{"formula": "AlB2-type HfB2", "sg": "P6/mmm, No. 191", "case": "(11-20) face, 4.7 Å slab", "xc": "r2SCAN", "nearest-neighbor distance averaged over all atoms [Å]": 1.997, "film thickness measured between the outermost atomic centers [Å]": 3.242, "min. internuclear distance [Å]": 1.728}